Simulation summary

Si(110) with adsorbed H covering the rest of the surface, band of the As-H stretch of AsH2 bonded to Si (one mode per cell) at the reacting site after the step AsH3(g) → AsH2* + H* (at two bonded surface atoms (bare Si and bare Si)), 1.3 nm² surface cell; r²SCAN+rVV10 (remark: not checked against measurements; this method's intensities are noisy on Si and Ge, and weak ones by twofold or more; the product may have lower forms); infrared intensity I⊥ (per cell, field perpendicular to the surface plane): 0.0 km/mol
hydroxylated α-Al2O3(0001), with 15.3 bridging OH per nm², band of the bend of OH bonded to two Al (mixed with the bend of OH bonded to two Al and Hf; the higher in wavenumber of 2 such; 5 modes per cell) at the reacting site after the step O-H* + HfI4 → O-HfI3* + HI, 1.4 nm² cell; rev-vdW-DF2 (remark: not checked against measurements; the product may have lower forms); infrared intensity I⊥ (per cell, field perpendicular to the surface plane): 30 km/mol
Q³ α-cristobalite SiO2(101) surface (4.9 SiOH nm⁻²), band of the bend of CH bonded to two C and Hf (mixed with the C-C stretch of CH bonded to two C and Hf; the 4th highest in wavenumber of 6 such; 2 modes per cell) at the reacting site after the step O-H* + HfCp(NMe2)3 → O-Hf(C5H5)(NMe2)2* + HNMe2, 1.6 nm² surface cell; PBEsol (remark: not checked against measurements; the product may have lower forms); infrared intensity I⊥ (per cell, field perpendicular to the surface plane): 16 km/mol
β-Si3N4(10-10) with 4.5 NH2 and 4.5 NH per nm², band of the antisymmetric N-H stretch of hydrogen-bonded NH2 bonded to Si (6 modes per cell), 1.3 nm² cell; rev-vdW-DF2 (remark: not checked against measurements); infrared intensity I⊥ (per cell, field perpendicular to the surface plane): 0.4 km/mol